Calculated properties

cubic NbC(001) (13.4 Å film) was studied in PBE, where its work function equals 3.7 eV. Experimentally, NbC (Fm-3m) has a work function of 4.02 eV (298 K).
Within HSE06, β-SbO2(100) (8.7 Å film) is found to have a work function of 7.7 eV.
Within vdW-DF-C09, the (100) surface of TaWSi4 (Cmmm) (6.9 Å film) is found to have a work function of 4.2 eV.
Within PBEsol, B20 CoSi(001) (11.1 Å film) is found to have a work function of 4.6 eV. In experiments on CoSi (P213), the work function is 4.87 eV (polycrystal).
A thin film exposing the (100) face of ordered Hf0.5Zr0.5Si (about 11 Å thick (on the ordered crystal's own axes), with Ti for the outermost Zr) was studied in PBE, where its work function equals 4.0 eV.
ordered Ta0.5Nb0.5P(010) (Pmm2) (14.9 Å film) was studied in PBEsol, where its work function equals 4.8 eV.
Sb-site Si (site 3 of 4) in a sheet of Sb6SSe4Te4 (5.56% Si) was studied in PBEsol+D3(BJ) (remark: doubtful), where its work function equals 4.7 eV.
Within PBE, KFe2As2(101) (I4/mmm) (3.6 Å film) is found to have a work function of 4.3 eV.
Within WC, the (100) surface of epsilon-Cu3Sn (Pmmn) (6.4 Å film) is found to have a work function of 4.6 eV.
Within PBEsol, Ta3CN2(010) (Amm2) (13.5 Å film) is found to have a work function of 4.7 eV.
A thin film exposing the (100) face of Fe3C (about 8 Å thick) was studied in r2SCAN, where its work function equals 4.0 eV.
Within HSE06, Zn substituting for Ga in a sheet of GaAlO3 (1 in 7) (remark: doubtful) is found to have a work function of 9.2 eV.